DFT results

the transition state of the gas-phase reaction CH3C(O)OH + Si(OCH3)(OSiH3)3 → Si(OH)(OSiH3)3 + CH3OC(CH3)O, singlet path; second reactant: a molecular model of a methoxy group; surface modeled: silica by ωB97X-D3(BJ) → C-O distance (forming bond) 2.11 Å, C-O Mayer bond order (forming bond) 0.34
gaseous COS, name: carbonyl sulfide by ωB97X-D3(BJ) → C-O distance 1.152 Å, C-S distance 1.560 Å, O-C-S angle 180 degrees
gaseous C(OH)2, name: dihydroxocarbon by ωB97X-D3(BJ) → C-O distance (center to ligand) 1.322 Å, O-C-O angle 105 degrees
gaseous HCOF⁺, doublet, cation of: formyl fluoride by ωB97X-D3(BJ) → C-O distance 1.241 Å, C-H distance 1.108 Å, C-F distance 1.252 Å, F-C-H angle 121 degrees, F-C-O angle 121 degrees, H-C-O angle 117 degrees